Simulation summary

H$_3$O⁺-mediated Si–O bond hydrolysis in Si(OSiH$_3$)(OH)$_2$–OSiH$_3$ (SiO$_2$ cluster model) in aqueous solution, 2 extra explicit H2O, [etchant] = 1 M, associative pathway by DLPNO-CCSD(T)/CBS//B3LYP-D4 plus ωB97M-V/SMD solvation (remark: this method missed its lab check; the change with temperature is unreliable; probably too high, as the hydronium must stay beside the bond) -> log10 of the Eyring rate per bond in s⁻¹ (80 °C, 1 mol/L of etchant) -1.6, log10 of the Eyring rate per bond in s⁻¹ (160 °C, 1 mol/L of etchant) -0.6
the Σ13 (31-40) twin boundary in WC-type TaN by PBEsol+SOC + Landauer transport (remark: the same calculation in r2SCAN missed its lab check on pure metals' clean boundaries; a lower structure may exist; sensitive to the cell, as the crystal has few channels; may not be converged) -> specific resistance 874 fΩ m², mean electron reflection probability 93.8 %, Landauer conductance per area 0.001074 ×10¹⁵ S/m²
hydroxylated (-111) face of monoclinic-phase HfO$_2$ bearing 2.3 terminal and 2.3 bridging OH groups per square nanometer, O atom (in C8H10O2Ru; bonded to C, and to Hf of the surface) of the adsorbed product of the step Ru(dmbd)(CO)3 → Ru(dmbd)(CO)2* + CO (dmbd = 2,3-dimethylbutadiene), coverage 0.76 × 10¹⁴ cm⁻² by PBEsol ΔSCF on r²SCAN+rVV10 geometries (remark: its lab check passed, but had no case like this; the product may have lower forms) -> core-level O 1s binding energy (from the vacuum level of the adsorbate-free surface, calibrated to one measured line) 537.95 eV, core-level O 1s binding-energy shift (relative to the substrate's own line) 2.60 eV
the gas-phase dissociative ionization e⁻ + MgCp(OtBu) → Mg(OtBu)⁺ (rearranged) + Cp + 2 e⁻ by B2GP-PLYP-D3(BJ)//ωB97X-D3(BJ) (remark: not checked against measurements) -> thermochemical threshold energy at 0 K 10.66 eV
reaction Co(acac)3* → Co(CH3C(O)CHC(CH2)O)(acac)2* + H* on Si-terminated CoSi2(111) precovered with 6.1 Co per nm², 1.49 nm² cell, acac: acetylacetonate by RPBE//rev-vdW-DF2 (remark: the barrier may be too high, as the path starts above the reactants' lowest state) -> energy of the transition state relative to the gas-phase reactant 1.47 eV, energy of the transition state less that on the clean surface, both relative to the gas -1.02 eV
gaseous SnClF by ωB97X-D3(BJ) -> dipole moment 3.55 D
amorphous organosilica (SiCOH) with a quarter of its siloxane linkages replaced by Si-CH$_2$-Si (represented by Si$_{32}$C$_{16}$O$_{48}$H$_{32}$), reaction Si-C + HBr → Si-Br + H-C of one molecule with one Si-C bond, single typical site: bond length 1.84 Å, Si under attack with 3 O and 1 C neighbors, departing C with 2 H and 2 Si neighbors and angles to the bond of 110°, 110° and 110° by rev-vdW-DF2 on r²SCAN+rVV10 geometries (remark: not checked against measurements; the glass is a bond-switching model) -> energy of the molecule beside the bond before it reacts (relative to the free gas and the empty glass) -0.53 eV
hexagonal zirconium diboride (P6/mmm, No. 191), Ag$_{i}$ migration by RPBE on r²SCAN geometries (remark: not checked against measurements) -> energy of the true interstitial above the lowest form, where it takes a host atom's site 3.66 eV
ZnSe (F-43m) with As on 6.25% of the Se sites (1.4×10²¹ cm⁻³), periodic array of neutral dopants, at the undoped r2SCAN lattice, no spin-orbit coupling by HSE06 on r²SCAN geometries (remark: not checked against measurements) -> dopant scattering potential for holes (rms matrix element times cell volume, between states 0.78 Å⁻¹ apart and 0.21 eV from the band edge) 150 eV Å³
wurtzite AlN with Mg on 25% of the cation sites and V on 12.5% of the cation sites, stress-free, one quasi-random Al30Mg12V6N48 cell, uniform polarization reversal through the layered hexagonal structure by HSE06 on r²SCAN+rVV10 geometries (remark: not checked against measurements) -> switching barrier 88.6 meV per formula unit
a shorted capacitor of tetragonal (P4mm) PbZr0.5Ti0.5O3 (001) between Ni(001) electrodes, 16 cation planes thick, ending in (Zr,Ti)O2 below and PbO above, ordered alloy, fcc Ni strained to fit the film, single domain, at the bottom electrode by LDA on r²SCAN+rVV10 geometries (remark: the same calculation in r2SCAN+rVV10 missed its lab check; an interface reacted; carriers spilled into the film in r2SCAN+rVV10, so barriers and fields reflect a pinned band edge, not the interface; includes any change in the interface's bonding) -> change in the electron barrier on polarization switching (pointing away from the electrode minus toward it) 1.47 eV
the reaction HfCpN* → Hf(Cp)* + N* on Hf/N-terminated HfN(100) by r²SCAN+rVV10//rev-vdW-DF2 (remark: the same calculation in rev-vdW-DF2 missed its lab check) -> activation barrier from the adsorbed reactant 2.84 eV
In-Ga-Zn oxide (amorphous, 1:4:1 metal atomic ratio), In atom (bonded to 6 O; 3.69 Å from the defect) at an O vacancy (charge +2; the missing O was bonded to 1 In, 2 Ga and 1 Zn; nearest metals Ga at 1.9 Å, Zn at 2.2 Å, In at 2.3 Å, Ga at 2.4 Å and Ga at 3.5 Å) by r2SCAN (remark: not checked against measurements; a learned potential made the glass; includes a lasting rearrangement of the glass; without the cell's charged background, about 0.2 eV higher per unit of positive charge; with the core hole its sign may differ) -> initial-state In 1s binding-energy shift (relative to its element's mean in the defect-free film) 0.12 eV, initial-state In 1s binding-energy shift (relative to the same atom without the defect) 0.05 eV
amorphous-phase La$_2$Si$_2$O$_7$, reaction Si-O + NH3 → Si-NH2 + H-O of one molecule with one Si-O bond, local geometry of one site picked for a low-energy final state: 1.64 Å bond from the attacked Si (4 O ligands) to the leaving O (bound to 1 Si and 2 La, angles to the bond 86° and 165°) by rev-vdW-DF2 on r²SCAN+rVV10 geometries (remark: not checked against measurements; a learned potential made the glass; other bonds change too; the search is unsure in glasses with a metal) -> energy of the molecule beside the bond before it reacts (relative to the free gas and the empty glass) -0.99 eV
the aqueous cleavage of the Sn-O bond of Sn(OH)3-OSn(OH)3 (a cluster model of SnO2) by HF2⁻ with NH4⁺, 3 further explicit waters, etchant at 1 mol/L, its parts already together, a path on which the metal first binds the new group by ωB97M-V/SMD//B3LYP-D4 (remark: this method missed its lab check; includes the metal's uptake of water; the metal may hold too few waters; forms with a further bridge, which can be much lower, were left out) -> Gibbs energy of the reactant complex relative to the separated reactants (25 °C) -87.9 kJ/mol, Gibbs energy of the first transition state relative to the separated reactants (Sn-F forms and H transfer, 25 °C) -79.0 kJ/mol, Gibbs energy of the first intermediate relative to the separated reactants (with the bond whole and a new group other than water on the metal, 25 °C) -126.0 kJ/mol, Gibbs energy of the second transition state relative to the separated reactants (Sn-F forms, 25 °C) -88.2 kJ/mol, Gibbs energy of the second intermediate relative to the separated reactants (with the bond whole and a new group other than water on the metal, 25 °C) -149.9 kJ/mol, Gibbs energy of the third transition state relative to the separated reactants (Sn-O breaks, 25 °C) -100.2 kJ/mol
a free-standing (001) film of 4 cation layers cut from θ (C2/m) Al2O3, indexed on a 11.8 × 2.9 × 5.6 Å cell, bare by r²SCAN+rVV10 (remark: not checked against measurements; it may have no barrier to the lower form; only metastable) -> mean bond length in cation layer 1 (counted from the face with the higher vacuum level) 1.840 Å, mean bond length in cation layer 2 (counted from the face with the higher vacuum level) 1.837 Å, mean bond length in cation layer 3 (counted from the face with the higher vacuum level) 1.842 Å, mean bond length in cation layer 4 (counted from the face with the higher vacuum level) 1.855 Å
rutile (titanium dioxide), Co$_{Ti}$, charge -2, spin 3/2, about D2h symmetry, nucleus: O with 3 Ti at 1.95 to 1.97 Å, 4.53 Å from the atom with the most spin, mean of 2 alike by DD-PBE0 on HSE06 geometries -> isotropic ¹⁷O hyperfine coupling a -0.21 MHz, axial ¹⁷O hyperfine coupling b (A∥ = a + 2b) -0.20 MHz, quadrupole coupling eQVzz/h of ¹⁷O 1.34 MHz, net spin on the atom (in its Voronoi cell) 0.002 electrons
hydroxylated hexagonal La$_2$O$_3$(0001) (10.0 OH/nm²), Si atom (in SiH3; bonded to 3 H, and to O of the surface) of the adsorbed product of the step O-H* + SiH3(NiPr2) → O-SiH3* + HNiPr2, coverage 0.83 × 10¹⁴ cm⁻² by HSE06 ΔSCF on r²SCAN+rVV10 geometries (remark: its lab check passed, but had no case like this; one of several forms of this termination; the surface is metastable, as it has a lower form; the product may have lower forms; a little less sure, as it converged slowly) -> core-level Si 2p3/2 binding energy (from the vacuum level of the adsorbate-free surface, calibrated to one measured line) 105.18 eV
cubic zirconium carbide (Fm-3m, No. 225), Fe$_{Zr}$ by PBEsol on r²SCAN geometries (remark: not checked against measurements) -> solution energy (against bulk Fe and bulk Zr) 5.00 eV
orthorhombic dinickel silicide (Pnma, No. 62), Ag$_{i}$ by PBEsol on r²SCAN geometries (remark: not checked against measurements; the whole cell distorts, so it may depend on the cell's size; it pushes an atom of Ni off its site) -> solution energy (against bulk Ag) 4.77 eV
Rh(111) (clean), band of the antisymmetric C-H stretch of CH3 bonded to C (one mode per cell) at the reacting site before the step Et* + H* → C2H6 (earlier: C2H6 dissociates at a bond to H), A$_{cell}$ = 1.0 nm² by PBEsol -> mean length of the stretching bonds 1.102 Å
amorphous In-Ga-Zn oxide (In:Ga:Zn = 1:3:2), O atom (bonded to 1 Ga and 3 Zn; 2.54 Å from the defect) at an O vacancy (charge 0; the missing O was bonded to 3 Ga; nearest metals Ga at 1.6 Å, Ga at 2.5 Å, Zn at 2.6 Å, Ga at 2.6 Å and Ga at 3.3 Å) by r2SCAN (remark: such values missed their lab check; a learned potential made the glass) -> quadrupole coupling C_Q of ¹⁷O -3.87 MHz, field-gradient asymmetry η 0.56
In$_2$O$_3$ with an amorphous structure, O atom (bonded to 3 In; 3.43 Å from the defect) at an O vacancy (charge +2; the missing O was bonded to 3 In; nearest metals In at 2.2 Å, In at 2.3 Å, In at 2.4 Å, In at 3.1 Å and In at 3.2 Å) by r2SCAN (remark: such values missed their lab check; a learned potential made the glass) -> quadrupole coupling C_Q of ¹⁷O 4.52 MHz, field-gradient asymmetry η 0.49
bare (10-10)-oriented GaN surface, ordered monolayer of the alcohol C18H38O (R-OH → RO* + H*, R = octadecyl, H* on a surface anion), areal density 3.04 nm⁻², 1-molecule supercell by rev-vdW-DF2 (remark: this kind of calculation missed its lab check; such tilts were far too large) -> tilt of the tails from the surface normal 59 degrees
isolated Cs atom on a suspended pristine 1T-PtS$_2$ monolayer by HSE06+rVV10 on r²SCAN+rVV10 geometries (remark: the same calculation in r2SCAN+rVV10 missed its lab check) -> binding energy (at its deepest site, against the free atom, positive if bound) 2.31 eV, energy relative to the free atom (at the transition state for passing through) 6.11 eV
substitutional S on a Si site at the tetragonal MoSi$_2$(110)/β-Si$_3$N$_4$(0001) coincidence interface, substituting on the most open Si site, one solute atom per 0.53 nm², matched at 3:1 surface cells, rotated by 29.9°, Si$_3$N$_4$ strained by 3.1% and 2.8% by r2SCAN (remark: not checked against measurements; an idealized interface, with no sites tried inside the Si3N4) -> segregation energy from a substitutional site in bulk MoSi2 (negative if bound) -1.74 eV
O interstitial near the interfaces of a HfO$_2$/SiO$_2$/Si(110) gate stack, 1.1 Å into the amorphous HfO2 from interface 3, the second interface of SiO2 with HfO2, bonded to 3 Hf + 1 O at charge 0, bonded to 2 Hf at charge -2, Fermi level at the VBM of Si, against O2 molecules by HISS (remark: one site in one model; not checked against measurements) -> formation energy (charge 0) 1.21 eV, formation energy (charge -1) 0.89 eV
amorphous GaZnO_x (Ga/Zn = 5/1), O atom (bonded to 1 Ga and 2 Zn at 1.82 to 1.94 Å), no defects, quench #6 by r²SCAN with semicore states (remark: such values missed their lab check; a learned potential made the glass) -> quadrupole coupling C_Q of ¹⁷O 4.95 MHz
NiSi2 (Fm-3m), interstitial H, under 1 bar of H2, if no compound forms by r2SCAN (remark: not checked against measurements) -> log10 of the solubility in H atoms per host atom (100 °C) -26.6, log10 of the solubility in H atoms per host atom (400 °C) -16.2, log10 of the solubility in H atoms per host atom (800 °C) -11.1
amorphous In-Ga oxide (In:Ga = 3:1), O atom (bonded to 3 In and 1 Ga; 2.34 Å from the defect) at an O vacancy (charge +2; the missing O was bonded to 3 In and 1 Ga; nearest metals In at 2.1 Å, In at 2.2 Å, In at 2.6 Å, Ga at 2.6 Å and In at 3.6 Å) by r2SCAN (remark: not checked against measurements; a learned potential made the glass; without the cell's charged background, about 0.2 eV higher per unit of positive charge; with the core hole its sign may differ) -> initial-state O 1s binding-energy shift (relative to its element's mean in the defect-free film) 0.21 eV, initial-state O 1s binding-energy shift (relative to the same atom without the defect) 0.11 eV
unmodified nickel (111), ordered monolayer of the sulfonic acid C8H18O3S (R-SO3H → RSO3* + ½ H2, R = octyl), areal density 4.81 nm⁻², 1-molecule supercell by rev-vdW-DF2 (remark: not checked against measurements; uncertain by about 0.2 μB) -> change in the ferromagnetic slab's spin moment on coating 0.3 μB per molecule
amorphous SiO$_2$ with 4.1×10¹⁴ OH/cm², reaction O-H* + O-Mn(C5H5)* → (O)2Mn* + CpH (later ligand exchange; following O-H* + MnCp2 → O-Mn(C5H5)* + CpH; the grafted Mn is bonded to one O and one OH of the surface), lateral cell area of 1.45 nm² by RPBE//r²SCAN+rVV10 (remark: not checked against measurements; one patch of a glass that a learned potential made) -> reaction energy (to the separated products) 0.29 eV, reaction energy (to the adsorbed products, before desorption) 0.05 eV, desorption energy of the gaseous product 0.23 eV